First-principles data

crystal  system  method  result
second intermediate in the aqueous cleavage of the Si-O bond of Si(CF3)(OH)2-OSiH3 (a cluster model of a low-k film or a silane's monolayer) by water  3 further explicit waters, in pure water, associative path; at this point: adduct  B3LYP-D4/C-PCM  length of the Si–O bond to the leaving group 1.669 Å
product complex of the gas-phase reaction Hf(CH3O)(MeCp)2(CH3) + SiH(NH2)3 → HfH(MeCp)2(CH3) + Si(NH2)3(OCH3)  singlet; second reactant: a molecular model of a hydride on nitride; surface modeled: silicon nitride  ωB97X-D3(BJ)  Si–O separation for the bond created by the reaction 1.64 Å; Mayer bond order (MBO) of the Si–O bond created during the reaction 1.16
first-formed intermediate in the aqueous reaction of HF with the SiO2 model cluster Si(OH)F2-OSiH3 that cleaves the silicon–oxygen bond  2 further explicit waters, etchant at 1 mol/L, associative path; at this point: adduct  B3LYP-D4/C-PCM  length of the Si–O bond to the leaving group 1.650 Å
the second transition state in the aqueous cleavage of the Si-O bond of SiF3-OSi(OH)3 (a cluster model of SiO2) by HF2⁻  1 further explicit water, etchant at 1 mol/L, associative path; at this point: Si-F forms and H transfer  B3LYP-D4/C-PCM  length of the Si–O bond to the leaving group 1.687 Å; imaginary-mode frequency νi (magnitude) 40 cm^-1; bond-forming Si–F distance 2.691 Å; forming bond–leaving group bond angle 80 deg
first transition state in the aqueous cleavage of the Si-O bond of Si(OSiH3)3-OH (a cluster model of SiO2) by water (helped by NH4⁺)  3 further explicit waters, etchant at 1 mol/L, associative path; at this point: Si-O forms and 2 H transfers  B3LYP-D4/C-PCM  length of the Si–O bond to the leaving group 1.693 Å; imaginary-mode frequency νi (magnitude) 347 cm^-1; bond-forming Si–O distance 1.824 Å; forming bond–leaving group bond angle 86 deg
aqueous acid-hydrolysis intermediate for Si-O bond cleavage in the SiO2 cluster model Si(OSiH3)2(OH)-OH with H3O⁺  3 further explicit waters, etchant at 1 mol/L, associative path; at this point: adduct  B3LYP-D4/C-PCM  length of the Si–O bond to the leaving group 1.948 Å
second transition state in the aqueous cleavage of the Si-O bond of SiF3-OTi(OH)3 (a cluster model of a silicate of Ti) by OH⁻  3 further explicit waters, etchant at 1 mol/L, associative path; at this point: Si-O forms  B3LYP-D4/C-PCM  length of the Si–O bond to the leaving group 1.691 Å; imaginary-mode frequency νi (magnitude) 58 cm^-1; bond-forming Si–O distance 2.959 Å; forming bond–leaving group bond angle 83 deg
second intermediate formed when F⁻ cleaves the Si-O bond of SiF3-OSiH3 (cluster model of SiO2) in water  6 further explicit waters, etchant at 1 mol/L, associative path; at this point: adduct  B3LYP-D4/C-PCM  length of the Si–O bond to the leaving group 1.741 Å
TS1 for HF2⁻ cleavage of the Si-O bond in Si(CH3)F2-OSiH3, a cluster model of low-k organosilicate glass, in water  3 further explicit waters, etchant at 1 mol/L, associative path; at this point: Si-F forms  B3LYP-D4/C-PCM  length of the Si–O bond to the leaving group 1.637 Å; imaginary-mode frequency νi (magnitude) 128 cm^-1; bond-forming Si–F distance 2.265 Å; forming bond–leaving group bond angle 81 deg
intermediate in the aqueous cleavage of the Si-O bond of Si(OH)3-OH by OH⁻  no further explicit waters, etchant at 1 mol/L, associative path; at this point: adduct  B3LYP-D4/C-PCM  length of the Si–O bond to the leaving group 1.702 Å
the fourth transition state in the aqueous cleavage of the Si-O bond of Si(OH)2F-OSiH3 (a cluster model of SiO2) by water  6 further explicit waters, in pure water, associative path; at this point: Si-O breaks  B3LYP-D4/C-PCM  length of the Si–O bond to the leaving group 2.187 Å; imaginary-mode frequency νi (magnitude) 108 cm^-1
the first transition state in the aqueous cleavage of the Si-O bond of Si(CH2OH)(OH)2-OSiH3 (a cluster model of a low-k film or a silane's monolayer) by HF with H3O⁺  3 further explicit waters, etchant at 1 mol/L, its parts already together, associative path; at this point: Si-F forms and H transfer  B3LYP-D4/C-PCM  length of the Si–O bond to the leaving group 1.672 Å; imaginary-mode frequency νi (magnitude) 150 cm^-1; bond-forming Si–F distance 2.207 Å; forming bond–leaving group bond angle 179 deg
fifth transition state in the aqueous cleavage of the Si-O bond of SiF3-OSi(OH)3 (a cluster model of SiO2) by F⁻  4 further explicit waters, etchant at 1 mol/L, associative path; at this point: Si-O breaks  B3LYP-D4/C-PCM  length of the Si–O bond to the leaving group 2.529 Å; imaginary-mode frequency νi (magnitude) 38 cm^-1
SiF3-OSiH3 + H3O⁺ (aq), TS3 of acid hydrolysis of Si-O, SiO2 cluster model  1 further explicit water, etchant at 1 mol/L, associative path; at this point: Si-O breaks  B3LYP-D4/C-PCM  length of the Si–O bond to the leaving group 2.280 Å; imaginary-mode frequency νi (magnitude) 58 cm^-1
first-formed intermediate in the aqueous reaction of H3PO4 with the SiO2 model cluster SiF3-OSiF3 that cleaves the silicon–oxygen bond  3 further explicit waters, etchant at 1 mol/L, associative path; at this point: adduct  B3LYP-D4/C-PCM  length of the Si–O bond to the leaving group 1.669 Å
the second transition state in the aqueous cleavage of the Si-O bond of Si(OH)3-OAs(OH)2 (a cluster model of arsenic-doped oxide) by HF2⁻ with NH4⁺  3 further explicit waters, etchant at 1 mol/L, its parts already together, associative path; at this point: H transfer  B3LYP-D4/C-PCM  length of the Si–O bond to the leaving group 1.789 Å; imaginary-mode frequency νi (magnitude) 644 cm^-1